Computed values

Zn₂SiO₄ in I4̄2d, P_Si center, defect formation energy minimized over growth conditions
functional: r²SCAN with HSE06 band edges
ΔHf (EF = E_VBM + Eg/2): -1.02 eV